Calculated properties

a bilayer of SnSSe (Se-Sn-S from the bottom) on PtSe2 in AbC BaC stacking (sites lettered from the bottom, anions in capitals, strained to a common lattice) was studied in rev-vdW-DF2 (remark: not checked against measurements), where its VBM relative to the vacuum level above equals -6.098 eV and its vacuum-aligned CBM (top-side vacuum reference) equals -5.608 eV.